Simulation summary

- CHCO on the (110) surface of tungsten: RPBE//rev-vdW-DF2 (remark: the same calculation in rev-vdW-DF2 missed its lab check) formation energy referenced to gas-phase CH4, H2O and H2 1.80 eV